- HfN electrode on 2.3-nm-thick HfO2 and 0.7-nm-thick SiO2 with 1 aluminum atom(s) in the capping plane, 3 oxygen-plane and 4 contact-plane sites unoccupied, and 2 oxygen atom(s) in the second plane: LDA gate voltage at threshold -0.203 V, log₁₀ of the gate dielectric leakage -3.74 A/cm², effective workfunction 4.01 eV, work of separation 7.63 J/m^2
- Ti4Ni2P5 (R-3m): r2SCAN ρ 4.81 g/cm^3, energy relative to competing phases 6 meV/atom, atomisation energy per atom 5.20 eV atom⁻¹, DOS at the Fermi level 0.30 per eV per atom
- Rb3SbTe4 (P1): r2SCAN+rVV10 calculated min. direct gap 1.33 eV
- tetragonal As2BaNi2 (001) surface (I4/mmm), non-spin-polarized: r2SCAN+rVV10 surface energy 0.91 J/m^2
- KAlMo2O8 (P-3m1): r2SCAN E_ST (electron) 0.86 eV, self-trapped electron level depth 2.02 eV
- orthorhombic GaLi3O4Rb2 (Ibam): r2SCAN ρ 4.00 g/cm^3, energy relative to competing phases -33 meV/atom, atomisation energy per atom 3.98 eV atom⁻¹
- tetragonal Hf3Na2Pd5 (P4mm): r2SCAN+rVV10 ρ 9.51 g/cm^3, atomisation energy per atom 5.01 eV atom⁻¹, DOS at the Fermi level 0.396 per eV per atom
- Si: silicon with 2 Sb added and 1 Si removed, in charge state +1, structure 3c2259: PBEsol energy relative to the initial configuration 0.16 eV
- LiClO2 (P42/ncm): r2SCAN+rVV10 ρ 2.26 g/cm^3, energy relative to competing phases 252 meV/atom, atomisation energy per atom 3.00 eV atom⁻¹
- GaP grown in a hydrogen ambient (10^−2 bar, 1000 °C, anion share 0.6) with Zn at a doping level of 10^17.6 cm⁻³ and given a post-growth anneal at 500 °C: r2SCAN log10 of the hole concentration in cm⁻³ 17.53, acceptor ionization energy 0.0431 eV, decimal logarithm of the compensation charge density in cm⁻³ 12.53, thermodynamic supersaturation -1.34 eV
- orthorhombic CaGa5Sc4 (Cmcm): PBE formation enthalpy -0.56 eV atom⁻¹
- Rb3AlS3 (C2/m): r2SCAN atomic volume 31.6 Å³ per atom
- hexagonal CePPd (0001) surface (P63/mmc): r2SCAN+rVV10 surface energy 1.66 J/m^2
- hexagonal N2TiV (10-10) surface (P63/mmc): r2SCAN surface energy 1.67 J/m^2
- titanium contact to the (110) face of silicon through a spacer of ZnS 3 planes thick: PBE electron Schottky barrier 0.880 eV, common logarithm of the midgap density of states (DOS) 13.25 per eV and cm², work of separation 0.807 J/m^2
- Zn2GeO4 (I-42d): PBEsol formation enthalpy -1.59 eV atom⁻¹